r²SCAN predicts that Sr3Ni2Zn9 [Immm] has a real part of the dielectric constant at a wavelength of 633 nm of -7.2 and an Im(ε) at 633 nm of 14.